First-principles data

PET-MAD-S 1.6 (machine-learned potential) run on Cd2AgZn [P4mm] (remark: doubtful: it relaxed to a cell whose proportions differ from the given one's by over 8%) finished: Hill shear modulus = 9.44 GPa, aggregate Young's modulus Y (VRH) = 27.09 GPa, C11 = 84.37 GPa, C12 = 66.34 GPa, C13 = 64.16 GPa, C33 = 71.50 GPa